Compound; Space group; Functional; Result
Y2Te4SO14; No. 2; r2SCAN + SOC; "spin-splitting energy ΔE (VB) 0.00 meV; k-linear spin-splitting coefficient of the valence band 0.00 eV Å; magnitude of the conduction-band spin splitting 0.00 meV; conduction-band spin-splitting constant α 0.00 eV Å"
C44H22F4N4; No. 2; r2SCAN + SOC; "spin-splitting energy ΔE (VB) 0.00 meV; k-linear spin-splitting coefficient of the valence band 0.00 eV Å; magnitude of the conduction-band spin splitting 0.00 meV; conduction-band spin-splitting constant α 0.00 eV Å"
CsRbPdF4; No. 47; r2SCAN + SOC; "spin-splitting energy ΔE (VB) 0.00 meV; k-linear spin-splitting coefficient of the valence band 0.00 eV Å; magnitude of the conduction-band spin splitting 0.00 meV; conduction-band spin-splitting constant α 0.00 eV Å"
Ca2AcCuS4; No. 63; r2SCAN + SOC; "spin-splitting energy ΔE (VB) 0.00 meV; k-linear spin-splitting coefficient of the valence band 0.00 eV Å; magnitude of the conduction-band spin splitting 0.00 meV; conduction-band spin-splitting constant α 0.00 eV Å"
GeAsP; No. 1; r2SCAN + SOC; "spin-splitting energy ΔE (VB) 19 meV; k-linear spin-splitting coefficient of the valence band 0.18 eV Å; magnitude of the conduction-band spin splitting 28 meV"
Ba5SrTe6; No. 12; r2SCAN + SOC; "spin-splitting energy ΔE (VB) 0.00 meV; k-linear spin-splitting coefficient of the valence band 0.00 eV Å; magnitude of the conduction-band spin splitting 0.00 meV; conduction-band spin-splitting constant α 0.00 eV Å"
Pb2B5O9I; Pnn2; r2SCAN + SOC; "spin-splitting energy ΔE (VB) 37 meV; k-linear spin-splitting coefficient of the valence band 0.57 eV Å; magnitude of the conduction-band spin splitting 55 meV; conduction-band spin-splitting constant α 0.69 eV Å"
K2MgZnP2; Ibam; r2SCAN + SOC; "spin-splitting energy ΔE (VB) 0.00 meV; k-linear spin-splitting coefficient of the valence band 0.00 eV Å; magnitude of the conduction-band spin splitting 0.00 meV; conduction-band spin-splitting constant α 0.00 eV Å"
Cs2Th(BO3)2; No. 166; r2SCAN + SOC; "spin-splitting energy ΔE (VB) 0.00 meV; k-linear spin-splitting coefficient of the valence band 0.00 eV Å; magnitude of the conduction-band spin splitting 0.00 meV; conduction-band spin-splitting constant α 0.00 eV Å"
PbHg3F8; No. 221; r2SCAN + SOC; "spin-splitting energy ΔE (VB) 0.00 meV; k-linear spin-splitting coefficient of the valence band 0.00 eV Å; magnitude of the conduction-band spin splitting 0.00 meV; conduction-band spin-splitting constant α 0.00 eV Å"
Be2(BO3)F; No. 167; r2SCAN + SOC; "spin-splitting energy ΔE (VB) 0.00 meV; k-linear spin-splitting coefficient of the valence band 0.00 eV Å; magnitude of the conduction-band spin splitting 0.00 meV; conduction-band spin-splitting constant α 0.00 eV Å"
C2H4N6O2; No. 15; r2SCAN + SOC; "spin-splitting energy ΔE (VB) 0.00 meV; k-linear spin-splitting coefficient of the valence band 0.00 eV Å; magnitude of the conduction-band spin splitting 0.00 meV; conduction-band spin-splitting constant α 0.00 eV Å"
BaAgScF6; No. 163; r2SCAN + SOC; "spin-splitting energy ΔE (VB) 0.00 meV; k-linear spin-splitting coefficient of the valence band 0.00 eV Å; magnitude of the conduction-band spin splitting 0.00 meV; conduction-band spin-splitting constant α 0.00 eV Å"
C14H13N2O6V; P-1; r2SCAN + SOC; "spin-splitting energy ΔE (VB) 0.00 meV; k-linear spin-splitting coefficient of the valence band 0.00 eV Å; magnitude of the conduction-band spin splitting 0.00 meV; conduction-band spin-splitting constant α 0.00 eV Å"
Pb4LaSb3O13; R3m; r2SCAN + SOC; "spin-splitting energy ΔE (VB) 32 meV; magnitude of the conduction-band spin splitting 0.00 meV; conduction-band spin-splitting constant α 0.08 eV Å"
C20H18N2O8; P-1; r2SCAN + SOC; "spin-splitting energy ΔE (VB) 0.00 meV; k-linear spin-splitting coefficient of the valence band 0.00 eV Å; magnitude of the conduction-band spin splitting 0.00 meV; conduction-band spin-splitting constant α 0.00 eV Å"